Simulation summary

[r2SCAN+D3(BJ)] 4H-SnSe2 (P63mc), -4.5% biaxial strain in the (0001) plane, other dimensions held: calculated band gap Eg = 0.28 eV [observed: unstrained SnSe2 (phase not stated): band gap 1.0 eV (indirect, bulk)]